Si dangling bond backed by two O and one Si near the SiO2/Si(111) interface, 1.4 Å into the amorphous SiO2 from interface 1, total charge 0, reaction: Si-H + HF → Si-F + H2
functional: r2SCAN+rVV10
remark: one path at one site in one model; not checked against measurements
E_rel of the initial state (ref. charge-neutral passivated site alone and free HF): -0.27 eV
energy at the top of the reaction barrier, taking the isolated uncharged passivated site plus HF in vacuum as zero: 0.70 eV
E(separated products) − E(separated reactants): -1.56 eV

a Ge dangling bond (backed by two Ge and one Si) near the interface of SiO2 on relaxed Si0.25Ge0.75(001), 0.5 Å into the Si0.25Ge0.75 from interface 2, total charge 0, reaction: Ge-H + HF → Ge-F + H2
functional: RPBE
remark: one path at one site in one model; not checked against measurements
E_rel of the initial state (ref. charge-neutral passivated site alone and free HF): 0.26 eV
energy at the top of the reaction barrier, taking the isolated uncharged passivated site plus HF in vacuum as zero: 1.74 eV
E(separated products) − E(separated reactants): -0.17 eV